Within r2SCAN+rVV10, Ag5AuTe4 in C2/m, #12 is found to have a density of states at the Fermi level of 0.31 per eV per atom.

Within DFT-r2SCAN, Ca3CuAl3Si2 in P-62m, #189 is found to have an ε″ (interband, 3 eV) of 16 and an ε″ (interband, 5 eV) of 6.3.

GdMg in P4/mmm, #123 was studied in DFT-r2SCAN, where its ħω_p (intraband, unscreened) equals 2.49 eV, its minimum principal-axis bare plasma energy ħω_p,min equals 2.44 eV, its opaque-surface solar absorptance α_sol equals 49 %, its T_vis of a 10 nm film equals 33 % and its mean interband ε″ (800–2500 nm) equals 24.

Within DFT-r2SCAN, VW3Mo6 in P2_1/m, #11 is found to have a resistivity × MFP, worst axis of 8.60 ×10⁻¹⁶ Ω m².